## Li₆V₇O₁₄ [P1̄, no. 2]
PBE+U results
largest local spin magnetic moment μ_spin: 1.840 μB